Simulation summary

formula, case, theory, remark, result
reaction Ni(CH2CHCH2)(Cp)* → Ni(CH2CHCH2)* + (Cp)* on Ni-terminated δ-Ni2Si(100) (axes b < a < c) precovered with 13.4 Si per nm², 1.05 nm² surface supercell, rev-vdW-DF2, this method missed its lab check on clean surfaces' barriers; the surface itself rearranges; DFT didn't follow the whole path, activation barrier relative to the adsorbed reactant 0.47 eV
reaction Co(acac)2* → Co(CH3C(O)CHC(CH2)O)(acac)* + H* on Co/Si-terminated CoSi(100) precovered with 20.5 Co per nm², "1.56 nm² cell, acac: acetylacetonate", r2SCAN+rVV10//rev-vdW-DF2, "the same calculation in rev-vdW-DF2 missed its lab check on clean surfaces' barriers; the energy of spin polarization is rev-vdW-DF2's; the slab's lower magnetic state isn't used; may be off by tenths of an eV, from the treatment of spin; may be bound too weakly, as this method favours another spin", activation barrier relative to the adsorbed reactant 0.07 eV
reaction Al(N(CH3)2)3I* → Al(N(CH3)2)2I* + N(CH3)2* on Al/Cu-terminated η2-CuAl(001) (axes b < c < a), -, rev-vdW-DF2, this method missed its lab check; DFT didn't follow the whole path, activation barrier relative to the adsorbed reactant 0.81 eV
"bond-breaking step CH3OH* → CH2OH* + H* on iodine-precovered molybdenum (321), 6.3 I nm⁻²", 1.11 nm² surface supercell, RPBE//rev-vdW-DF2, "the layer rearranges into a higher form than its reference, and a lower one may exist", "activation barrier relative to the adsorbed reactant 1.27 eV; activation energy of the reverse reaction from the separately adsorbed products 0.98 eV; ETS − E(gas-phase reactant) 1.27 eV; change in transition-state energy from the clean surface, with both energies relative to the gas 0.89 eV"
the reaction SiH4* → SiH3* + H* on Si-terminated PtSi(011) (axes b < a < c) precovered with 6.3 Cl per nm², 1.58 nm² cell, RPBE//rev-vdW-DF2, "the surface itself rearranges; the reactant is unbound in this method, so this means little", activation barrier relative to the adsorbed reactant 0.86 eV
the reaction Hacac* → acac* + H* on Co/Si-terminated CoSi2(110), "Hacac: acetylacetone (enol), acac: acetylacetonate", rev-vdW-DF2, this method missed its lab check, activation barrier relative to the adsorbed reactant 0.58 eV; ETS − E(gas-phase reactant) -1.00 eV
RuH2(a) → RuH(a) + H(a) on RuAl(110)-Al/Ru, -, RPBE//rev-vdW-DF2, -, activation barrier relative to the adsorbed reactant 0.15 eV
the reaction BH2N(C(CH3)(NCH3))(CH3)* → Me-amd* + BH2* on Ru(10-11), "Me-amd: N,N'-dimethylacetamidinate", RPBE//rev-vdW-DF2, "a lower, chelated state may have been missed", activation barrier relative to the adsorbed reactant 1.11 eV
reaction Rh(EtCp)(cod)* → Rh(cyclo[CCH2CH2CHCHCH2CH2CH])(EtCp)* + H* on Rh(211) precovered with 7.9 O per nm², "1.78 nm² cell, cod: 1,5-cyclooctadiene", RPBE//rev-vdW-DF2, "the layer rearranges into a higher form than its reference, and a lower one may exist; the reactant is unbound in this method, so this means little", activation barrier relative to the adsorbed reactant 2.20 eV
reaction Al(Cp)* → Al* + (Cp)* on Al-terminated NiAl(100), -, r2SCAN+rVV10//rev-vdW-DF2, "the same calculation in rev-vdW-DF2 missed its lab check; an adsorbate's ring lies on the surface, and has nearly left its metal; the barrier may be far too high, as the path may not begin at the reactant's lowest pose", activation barrier relative to the adsorbed reactant 0.60 eV
"splitting of H2* into 2 H* on IrAl(110) terminated by both Al and Ir, with H precoverage of 11.7 per nm²", 1.02 nm² surface supercell, rev-vdW-DF2, this method missed its lab check on clean surfaces' barriers, activation barrier relative to the adsorbed reactant 1.00 eV; activation energy of the reverse reaction from the separately adsorbed products 1.89 eV; ETS − E(gas-phase reactant) 0.94 eV
SiCl2N(CH3)2* dissociating to N(CH3)2* + SiCl2* on Mo/Si-terminated tetragonal MoSi2 (110), -, RPBE//rev-vdW-DF2, -, activation barrier relative to the adsorbed reactant 0.97 eV